DFT results

## Bi₂Sb₂Se₃Te₃, As_{Se} (3-fold site) in a sheet, 1 in 6
r²SCAN results
remark: doubtful
work function Φ: 5.40 eV